Mg3AgZn8 in P3m1, neutral Mg vacancy (next to 3 Ag, 1 Mg and 12 Zn), 36-atom cell, from the pure elements
functional: SevenNet-l3i5 (machine-learned potential)
E_form: 0.97 eV

scandium indium gallium oxide (ScIn2GaO6) in Cm, monoclinic, neutral interstitial H atom, 30-atom simulation cell
functional: r2SCAN meta-GGA
greatest distance moved by any host atom: 0.203 Å

cobalt silicide (CoSi) in Pnma, orthorhombic, (100) facet, 10.6 Å slab
functional: rMS-RPBEl
magnetization M: 0.42 μB per atom

intermetallic Nb5Al3, (101) film, roughly 11 angstroms thick
functional: SCAN+rVV10
near-Fermi-level density of states (DOS, window half-width ≈ 0.2 eV): 0.817 states/eV per atom

Mg3Y2 in P4/mmm, (110) surface, 5.3 Å film
functional: HSE06 hybrid DFT
calculated Eg: 0.00 eV

CsInF3 in R-3
functional: HSE06 hybrid DFT
calculated Eg: 4.30 eV

H4MnO2Br2 in C2/m, monoclinic, Te incorporated on the Br sublattice, substitution level 1/8
functional: DFT (PBEsol)
remark: not the ground state
ΔE_sub: 2.22 eV

polar orthorhombic ZrO2(110) slab, 3.6 Å slab
functional: DFT (PBEsol)
surface energy σ: 1.10 J/m^2
experimental value: ZrO2 (monoclinic, P21/c): mean surface energy 3.4 J/m² (surface enthalpy, anhydrous surface, averaged over facets, calorimetry on nanoparticles)

tantalum titanium tin selenide (TaTi2SnSe8) in P3m1, trigonal
functional: rVV10
near-Fermi-level density of states (DOS, window half-width ≈ 0.4 eV): 0.420 states/eV per atom

intermetallic LaYAuZn in P4mm, tetragonal
functional: SCAN+rVV10
calculated Eg: 0.00 eV

InClBr2 in P1, sheet, 2 layers
functional: DFT-LDA
EA: 4.73 eV

intermetallic Ni2CuAl2(11-20) slab in R3m, rhombohedral, 8.0 Å slab
functional: HSE06 hybrid DFT
work function: 4.33 eV

BaCrP2O7 in P-1, triclinic
functional: r2SCAN meta-GGA
largest atomic spin magnetic moment: 3.737 Bohr magnetons

intermetallic MnAu8Cu2 in C2/m, monoclinic
functional: DFT (PBEsol)
magnetization M: 0.37 μB per atom

intermetallic NbW3 in Fm-3m, cubic, neutral vacant Nb site, 32-atom host supercell, W-rich regime
functional: HSE06 hybrid DFT
remark: doubtful: it includes the strain energy of another functional's geometry
E_form: 4.74 eV

AsS in C2/m
functional: rVV10
near-Fermi-level density of states (DOS, window half-width ≈ 0.4 eV): 0.124 states/eV per atom

intermetallic FeAl5(001) slab in Pmma, orthorhombic, 6.9 Å slab
functional: DFT (PBEsol)
surface energy σ: 1.40 J/m^2

Sc5CN4 in I4/m, tetragonal
functional: optB88-vdW
remark: doubtful: it includes the strain energy of another functional's geometry
formation energy per atom: -1.87 eV per atom

potassium strontium ruthenium oxide (KSr2RuO5) in Immm, orthorhombic
functional: HSE06 hybrid DFT
remark: not the ground state
magnetization M: 0.33 μB per atom

yttrium indium iodide (YInI6), neutral vacant I site in a sheet, 32-atom simulation cell
functional: WC
total spin magnetic moment of the cell: 1 Bohr magnetons
largest atomic spin magnetic moment: 0.337 Bohr magnetons

intermetallic AgIn4(100) slab in I4/m, tetragonal, 6.9 Å slab
functional: WC
remark: doubtful: it includes the strain energy of another functional's geometry
surface energy σ: 0.43 J/m^2

titanium manganese gallium carbide (TiMnGaC) in P-6m2, hexagonal, neutral vacant Ti site, 32-atom simulation cell
functional: DFT (PBEsol)
near-Fermi-level density of states (DOS, window half-width ≈ 0.4 eV): 0.595 states/eV per atom
spin polarization near the Fermi level: -15.44 %
total spin magnetic moment of the cell: 8.818 Bohr magnetons
largest atomic spin magnetic moment: 1.549 Bohr magnetons

AlGeTe3, neutral vacant Al site in a sheet, 40-atom simulation cell
functional: r2SCAN meta-GGA
work function: 5.47 eV

copper aluminum telluride (CuAlTe2), sheet
functional: r2SCAN meta-GGA
ionization potential: 4.76 eV